4H-SiC(0001), with one OH on each top Si atom, ordered monolayer of the aminosilane C10H16F9NSi (O-H* + R-SiMe2(NMe2) → O-SiMe2R* + HNMe2, R = 1H,1H,2H,2H-perfluorohexyl), 3.05 molecules per nm², 1 per cell | r2SCAN+rVV10 on rev-vdW-DF2 geometries (remark: this kind of calculation missed its lab check; on the hexagonally stacked one of this polytype's two terraces; such changes were mostly too negative; the uncoated slab has two close forms, which differ in work function) | change in work function on coating (the step in the vacuum level, with no band bending) 1.40 eV